| compound | space group | case | functional | result |
|---|---|---|---|---|
| TaWS2Se2 | P3m1 | neutral S-on-W antisite, 24-atom cell | r2SCAN+rVV10 | DOS near E_F (about ±0.4 eV) 0.504 states/eV per atom |
| Ba2MoWO6 | Fm-3m | - | WC | DOS near E_F (about ±0.4 eV) 0.319 states/eV per atom; near-E_F spin polarization 5.67 %; largest on-site spin moment 1.080 μ_B |
| Sr-Ir-In compound SrIrIn6 | Pmma | neutral Sr antisite on the In site (site 1 of 5), 32-atom cell | r2SCAN meta-GGA | DOS near E_F (about ±0.4 eV) 0.311 states/eV per atom |
| TiSn3NbS10 | P3m1 | neutral Sn vacancy (site 1 of 3), 45-atom cell | r2SCAN meta-GGA | DOS near E_F (about ±0.4 eV) 0.419 states/eV per atom |